compound & case & functional & remark & minimum removal energy over the sites sampled, any ligands coming from the surface [eV] \\
\hline
4H-SiC(0001), with one OH on each top Si atom, after replacing 12.2 OH per nm² by F & removal of one surface atom as SiF(g), 0.98 nm² cell & rev-vdW-DF2//r²SCAN+rVV10 & not checked against measurements; a rebuilt layer, which a real surface needn't reach; an upper bound; on the hexagonally stacked one of this polytype's two terraces; the starting surface has a lower form & 9.26 \\
H-covered Ru(0001) at a coverage of 7.9 H atoms/nm², starting from the clean surface & removal of one surface atom as Ru(g), surface area of 0.76 nm² per cell & r²SCAN+rVV10 & not checked against measurements; an upper bound & 8.35 \\
rearranged OH-terminated amorphous InGaZnO4 after adsorption of 0.9 HF/nm² & removal of one surface atom as H2O(g), surface area of 1.16 nm² per cell & RPBE//r²SCAN+rVV10 & not checked against measurements; an upper bound; one patch of a glass that a learned potential made & 1.00 \\
Si(100)-(2×1), with one H on each dimer atom, after adsorbing 1.7 HCl per nm² & removal of one surface atom as SiCl2(g), 1.18 nm² cell & RPBE//r²SCAN+rVV10 & not checked against measurements; a rebuilt layer, which a real surface needn't reach; an upper bound & 3.85 \\
hydroxylated anatase TiO2(001), with 4.7 terminal OH per nm², after adsorbing 6.2 HCl per nm² & removal of one surface atom as TiCl4(g), 1.28 nm² cell & RPBE//r²SCAN+rVV10 & not checked against measurements; an upper bound & 0.07 \\
2×1-reconstructed Si0.5Ge0.5(100) surface, one H on each dimer atom, after it has adsorbed 2.4 HCl per nm² & removal of one surface atom as SiCl3(g), surface area of 1.23 nm² per cell & HSE06//r²SCAN+rVV10 & not checked against measurements; a rebuilt layer, which a real surface needn't reach; an upper bound; one random arrangement of the alloy & 2.67 \\
initially bare Al(110), after adsorbing 2.2 N per nm² & removal of one surface atom as Al(g), 0.90 nm² cell & r²SCAN+rVV10 & not checked against measurements; a rebuilt layer, which a real surface needn't reach; an upper bound & 3.89 \\
O-covered Cu(110) at a coverage of 1.4 O atoms/nm², starting from the clean surface & removal of one surface atom as Cu(g), surface area of 0.72 nm² per cell & rev-vdW-DF2//r²SCAN+rVV10 & not checked against measurements; an upper bound & 3.84 \\
AlN(10-10), with one OH on each top Al and one H on each top N, after adsorbing 6.5 HF per nm² & removal of one surface atom as NH3(g), surface area of 0.93 nm² per cell & rev-vdW-DF2//r²SCAN+rVV10 & not checked against measurements; a rebuilt layer, which a real surface needn't reach; an upper bound; the starting surface has a lower form & 0.46 \\
initially bare monoclinic ZrO2(-111), after adsorbing 6.8 HBr per nm² & removal of one surface atom as H2O(g), 1.33 nm² cell & RPBE//r²SCAN+rVV10 & not checked against measurements; a rebuilt layer, which a real surface needn't reach; an upper bound & 0.45 \\
InP(110) slab with 0.7 HCl per nm² adsorbed on its originally bare surface & removal of one surface atom as InCl(g), surface area of 1.47 nm² per cell & r²SCAN+rVV10 & not checked against measurements; an upper bound & 2.95 \\
H-covered Ir(111) at a coverage of 23.6 H atoms/nm², starting from the clean surface & removal of one surface atom as IrH(g), surface area of 0.76 nm² per cell & r²SCAN+rVV10 & not checked against measurements; an upper bound & 6.67 \\
hydroxylated α-quartz SiO2(0001) (9.7 geminal silanols per nm²) with 9.7 OH per nm² exchanged for Cl & removal of one surface atom as SiCl4(g), surface area of 1.44 nm² per cell & rev-vdW-DF2//r²SCAN+rVV10 & not checked against measurements; a rebuilt layer, which a real surface needn't reach; an upper bound & 0.04 \\
rearranged form of hydroxylated hexagonal La2O3(0001), with OH, after replacing 7.5 OH per nm² by Cl & removal of one surface atom as LaCl3(g), 1.20 nm² cell & HSE06//r²SCAN+rVV10 & not checked against measurements; a rebuilt layer, which a real surface needn't reach; an upper bound & 4.12 \\
clean p(2×2)-reconstructed Ge(100) surface with asymmetric (buckled) dimers after uptake of 6.3 F atoms/nm² & removal of one surface atom as GeF4(g), surface area of 1.28 nm² per cell & r²SCAN+rVV10 & not checked against measurements; an upper bound & 3.77 \\
initially bare W(110), after adsorbing 4.7 Cl per nm² & removal of one surface atom as WCl4(g), 0.85 nm² cell & r²SCAN+rVV10 & not checked against measurements; an upper bound & 10.48 \\